Computed values

| Compound | Space group | System | Functional | Remark | Result |
|---|---|---|---|---|---|
| ZnBa2S3 | P-6, hexagonal | - | PBEsol+D3(BJ) | doubtful | direction-averaged hole mass mh (harmonic mean) 1.130 m₀ |
| PHF2 | P212121, orthorhombic | under biaxial strain of +2% in the (001) plane | PBE0@PBE | - | calculated band gap Eg 5.10 eV |
| Pb2Cu4Zr3 | P-62m, hexagonal | - | DFT-PBE | - | density of electronic states g(E) within roughly 0.2 eV on either side of the Fermi level 0.439 states/eV per atom |
| LiVNBr | P-6m2 | at 4 GPa | vdW-DF-cx | - | density of electronic states g(E) within roughly 0.2 eV on either side of the Fermi level 0.489 states/eV per atom; spin polarization near EF -11.36 %; largest atomic spin magnetic moment 0.676 μB |